amorphous indium gallium zinc oxide with an atomic ratio of In:Ga:Zn = 10:1:1, O atom (neighbours In at 2.10 Å (which has 6 O), In at 2.19 Å (6 O), In at 2.26 Å (6 O), In at 2.37 Å (6 O)), melt-quench model no. 1, without defects, 1 eV smearing, energy calibration from the experimental ZnO peak position | r²SCAN with half a core hole (remark: such values missed their lab check; a learned potential made the glass) | O K-edge onset energy (σ = 0.25 Mb) 531.27 eV | spectral centroid Ec of the oxygen K-edge absorption in the range 528 to 548 eV 538.05 eV | oxygen K-edge absorption peak energy (1st of 2 peaks) 533.6 eV | absorption peak position E_peak at the O K edge (peak 2 of 2) 538.1 eV